Calculated properties

With r²SCAN with HSE06 band edges, we obtain for Ti replacing Nb in β-BiNbO4 (2i site, fractional coordinates 0.26, 0.67, 0.18, growth regime where this defect forms most readily) a formation energy with Fermi level at valence band top (charge -1) of 1.95 eV. With r²SCAN+rVV10 with HSE06 band edges, we obtain for an Ag-on-Ba antisite in orthorhombic BaAg2SnSe4 (I222, No. 23) (at the chemical potential limit most favorable to the defect) a formation energy with Fermi level at valence band top (charge -3) of 2.55 eV. Calculations on interstitial Cu in Au2(Se2O5)(SeO3)2 (C2/c) (in equilibrium with the phases into which the crystal would decompose) with r²SCAN with HSE06 band edges (remark: further charges may be stable) yield a formation energy with Fermi level at valence band top (charge +2) of -0.99 eV and a formation energy with Fermi level at valence band top (charge +1) of 0.03 eV. Calculations on the Lu self-interstitial in rhombohedral LuBi3O6 (R-3, No. 148) (at the chemical potential limit most favorable to the defect) with r²SCAN with HSE06 band edges (remark: further charges may be stable) yield a formation energy with Fermi level at valence band top (charge +2) of -0.59 eV. Calculations on S replacing O in corundum-type In2O3 (R-3c, No. 167) (at the chemical potential limit most favorable to the defect) with r²SCAN with HSE06 band edges (remark: further charges may be stable) yield a formation energy with Fermi level at valence band top (charge +1) of 0.53 eV. With r²SCAN with HSE06 band edges, we obtain for the Rb self-interstitial in monoclinic RbZn4(BO3)3 (P2/c, No. 13) (at the chemical potential limit most favorable to the defect) (remark: further charges may be stable) a formation energy with Fermi level at valence band top (charge +1) of -1.10 eV. With r²SCAN with HSE06 band edges, we obtain for interstitial Si in Zn2SiO4 (I-42d) (in the growth that favours it most) a formation energy with Fermi level at valence band top (charge +2) of -1.08 eV. Calculations on Fe replacing Hf in triclinic Hf2ON2 (P1, No. 1) (1a position (0.04, 0.25, 0.78), optimal growth conditions for forming this defect) with r²SCAN with HSE06 band edges (remark: further charges may be stable) yield a formation energy with Fermi level at valence band top (charge -4) of 13.03 eV. Calculations on the Ba self-interstitial in orthorhombic ordered Ba0.25Sr0.75O (Cmmm, No. 65) (at the chemical potential limit most favorable to the defect) with r²SCAN with HSE06 band edges yield a formation energy with Fermi level at valence band top (charge +2) of -1.90 eV. Calculations on Ni on Mg's site in Bi2Mg4O9 (P-3c1) (site 4d at 1/3 2/3 0.02, in equilibrium with the phases into which the crystal would decompose) with r²SCAN with HSE06 band edges yield a formation energy with Fermi level at valence band top (charge +1) of -0.79 eV. With r²SCAN+rVV10 with HSE06 band edges, we obtain for a Bi vacancy defect in monoclinic BiSe2 (C2/m, No. 12) (at the chemical potential limit most favorable to the defect) (remark: further charges may be stable) a formation energy with Fermi level at valence band top (charge -3) of 2.89 eV. Calculations on Mo replacing vanadium in triclinic CaBi6V4O20 (P-1, No. 2) (2i site, fractional coordinates 0.06, 0.27, 0.76, growth regime where this defect forms most readily) with r²SCAN with HSE06 band edges yield a formation energy with Fermi level at valence band top (charge +1) of -2.25 eV and a formation energy with Fermi level at valence band top (charge -1) of 4.68 eV.